Computed values

When an atomically thin sheet of GeBi2Se2Te2 is calculated with r2SCAN (remark: doubtful), the ionization energy is 6.03 eV.
We ran HSE06 on an atomically thin sheet of Bi2InSbTe6 (remark: doubtful) and found that its ionization energy is 5.48 eV.